Computed values

compound  symmetry  case  method  D(E) averaged from about 0.2 eV below to about 0.2 eV above E_F [states/eV per atom]  total energy per atom referenced to zero strain [meV atom⁻¹]  mean biaxial stress (tension positive) [GPa]
orthorhombic Ga  Cmce  -1.5% equibiaxial strain in (001)  BLYP  0.257  2.337  -1.048